{"compound": "β-Si3N4 (10-10) slab, initially bare and then modified by exchanging 2 N for 3 O (0.8 per nm²)", "system": "recoil ejection of Si from the surface, θ = 0° kick along the outward normal to Si, 22.26 eV, anchored by 3 Si-N and 1 Si-O bonds, 2.20 Å below the highest atom, 1.32 nm² cell, 0 K, single trajectory", "method": "r2SCAN molecular dynamics", "Si rise (t = 4.44 fs) [Å]": 0.54, "Si rise (t = 9.16 fs) [Å]": 1.07, "Si rise (t = 13.32 fs) [Å]": 1.52, "Si rise (t = 18.73 fs) [Å]": 2.06, "Si rise (t = 23.74 fs) [Å]": 2.50, "Si rise (t = 30.65 fs) [Å]": 3.03}